{"compound": "InAu6Sc2", "space_group": "No. 12", "method": "PBEsol", "density of states within about 0.2 eV of the Fermi energy [states/eV per atom]": 0.376}
{"compound": "VGe2(11-20) surface", "space_group": "No. 180", "system": "4.0 Å film", "method": "HSE06", "density of states within about 0.2 eV of the Fermi energy [states/eV per atom]": 0.462}
{"compound": "HfSbTe4", "space_group": "No. 12", "system": "ultrathin sheet, 1 layer", "method": "vdW-DF3-opt2", "density of states within about 0.2 eV of the Fermi energy [states/eV per atom]": 0.420}
{"compound": "Ga2Mg3Ba(1 1 0) surface", "space_group": "No. 12", "system": "8.8 Å film", "method": "r2SCAN+SOC", "density of states within about 0.2 eV of the Fermi energy [states/eV per atom]": 0.601}
{"compound": "CoHfSi(1 0 0) surface", "space_group": "No. 139", "system": "9.2 Å film", "method": "mBEEF", "density of states within about 0.2 eV of the Fermi energy [states/eV per atom]": 0.691}
{"compound": "Ni4LaSi2(1 0 1) surface", "space_group": "No. 140", "system": "7.7 Å film", "method": "OFR2", "density of states within about 0.2 eV of the Fermi energy [states/eV per atom]": 0.728}
{"compound": "Rh3Ti(10-11) surface", "space_group": "No. 194", "system": "9.5 Å film", "method": "rev-vdW-DF2", "density of states within about 0.2 eV of the Fermi energy [states/eV per atom]": 0.946}
{"compound": "NiAgF2", "space_group": "R-3m", "system": "(11-20) surface, 8.7 Å film", "method": "PBEsol", "remark": "doubtful", "density of states within about 0.2 eV of the Fermi energy [states/eV per atom]": 0.296, "spin polarization near the Fermi level [%]": -68.26}
{"compound": "Al5Zn2Ba(1 0 0) surface", "space_group": "No. 71", "system": "10.6 Å film", "method": "GAM", "density of states within about 0.2 eV of the Fermi energy [states/eV per atom]": 0.297}
{"compound": "Ni2Y2Se(10-11) surface", "space_group": "No. 166", "system": "13.4 Å film", "method": "HSE06", "density of states within about 0.2 eV of the Fermi energy [states/eV per atom]": 0.354, "spin polarization near the Fermi level [%]": 10.38, "largest local magnetic moment (spin contribution) [μ_B]": 0.606}
{"compound": "Ir8Pt", "space_group": "I4/mmm", "method": "r2SCAN", "density of states within about 0.2 eV of the Fermi energy [states/eV per atom]": 0.982}
{"compound": "PdSeS", "space_group": "P3m1", "method": "r2SCAN+D3(BJ)", "density of states within about 0.2 eV of the Fermi energy [states/eV per atom]": 0.337, "average v_F [10⁵ m/s]": 4.745}
{"compound": "Ti2RuRh", "space_group": "Fm-3m", "system": "(110) surface, 6.5 Å film", "method": "PBEsol", "remark": "doubtful", "density of states within about 0.2 eV of the Fermi energy [states/eV per atom]": 0.732}
{"compound": "Au5Hf(0 1 0) surface", "space_group": "No. 65", "system": "18.1 Å film", "method": "HISS", "density of states within about 0.2 eV of the Fermi energy [states/eV per atom]": 0.344}
{"compound": "AlZnCuPd(1 1 0) surface", "space_group": "No. 216", "system": "8.4 Å film", "method": "PBEsol", "density of states within about 0.2 eV of the Fermi energy [states/eV per atom]": 0.347}
{"compound": "MoScC2(11-20) surface", "space_group": "No. 194", "system": "6.2 Å film", "method": "PBEsol", "density of states within about 0.2 eV of the Fermi energy [states/eV per atom]": 0.573}
{"compound": "VTi(0 0 1) surface", "space_group": "No. 129", "system": "6.4 Å film", "method": "r2SCAN+D3(BJ)", "density of states within about 0.2 eV of the Fermi energy [states/eV per atom]": 1.115}
{"compound": "Ni6In2C", "space_group": "Fm-3m", "system": "(111) surface, 17.3 Å film", "method": "LDA", "density of states within about 0.2 eV of the Fermi energy [states/eV per atom]": 0.610}
{"compound": "Al2AgTi", "space_group": "No. 119", "method": "r2SCAN", "density of states within about 0.2 eV of the Fermi energy [states/eV per atom]": 0.734, "average v_F [10⁵ m/s]": 4.079}
{"compound": "La3Pd", "system": "(100) film, about 7 Å thick", "method": "r2SCAN", "density of states within about 0.2 eV of the Fermi energy [states/eV per atom]": 1.240}
{"compound": "ZnLi2Si(0001) surface", "space_group": "No. 194", "system": "12.2 Å film", "method": "r2SCAN+D3(BJ)", "density of states within about 0.2 eV of the Fermi energy [states/eV per atom]": 0.084}
{"compound": "CoSrGe2", "space_group": "No. 166", "method": "HSE06", "density of states within about 0.2 eV of the Fermi energy [states/eV per atom]": 0.266, "spin polarization near the Fermi level [%]": -10.81, "largest local magnetic moment (spin contribution) [μ_B]": 1.266}
{"compound": "VZrGe", "space_group": "No. 139", "method": "LDA", "density of states within about 0.2 eV of the Fermi energy [states/eV per atom]": 0.595}
{"compound": "AlCu2(0 0 1) surface", "space_group": "No. 63", "system": "6.4 Å film", "method": "r2SCAN", "density of states within about 0.2 eV of the Fermi energy [states/eV per atom]": 0.382}